Computed values

[r2SCAN] Zn₃GaN₃ (P2₁/c): mean atomic volume = 11.6 A^3/atom
[r2SCAN+rVV10] Pa₂SbTe (P6₃/mmc): mean atomic volume = 29.2 A^3/atom